DFT results

a free-standing (111) film of 5 cation layers cut from monoclinic (P21/c) HfO2, with 2 × (O replaced by 2 F) on each face per 49 Å² cell
functional: r²SCAN+rVV10
remark: not checked against measurements
average Bader charge per cation in cation layer 1 from each surface, both sides averaged: 2.68 e
average Bader charge per cation in cation layer 2 from each surface, both sides averaged: 2.65 e
average Bader charge per cation in cation layer 3 from each surface, both sides averaged: 2.65 e

unsupported 6-cation-layer ZrO2 (001) slab cleaved from the antipolar Pbca phase, indexed with a = 10.1 Å, b = 5.3 Å, c = 5.1 Å, no adsorbates
functional: r²SCAN+rVV10
remark: not checked against measurements
average Bader charge per cation in cation layer 1 from each surface, both sides averaged: 2.59 e
average Bader charge per cation in cation layer 2 from each surface, both sides averaged: 2.67 e
average Bader charge per cation in cation layer 3 from each surface, both sides averaged: 2.68 e

a free-standing (100) film of 8 cation layers cut from non-polar orthorhombic (Pbcn) Hf0.5Zr0.5O2, indexed on a 4.9 × 5.7 × 5.2 Å cell, Hf and Zr in alternate planes, bare
functional: r²SCAN+rVV10
remark: not checked against measurements
average Bader charge per cation in cation layer 1 from each surface, both sides averaged: 2.56 e
average Bader charge per cation in cation layer 2 from each surface, both sides averaged: 2.68 e
average Bader charge per cation in cation layer 3 from each surface, both sides averaged: 2.68 e
average Bader charge per cation in cation layer 4 from each surface, both sides averaged: 2.68 e